At the HSE06 on r2SCAN geometries level, an O atom (bonded to 1 In and 2 Zn; 3.05 Å from the defect) at interstitial H (charge -1; as a hydroxyl; nearest metals Zn at 2.3 Å, Zn at 2.5 Å, Zn at 2.5 Å, Zn at 2.5 Å and In at 2.8 Å) in In-Zn-O in the amorphous phase (In:Zn at. ratio 1:5) (remark: such values missed their lab check; a learned potential made the glass; it may ionize in a larger cell; metals trap two of the electrons, and in HSE06 such forms are almost never as stable as charge +1; includes a lasting rearrangement of the glass) shows a C_Q(¹⁷O) of 3.68 MHz.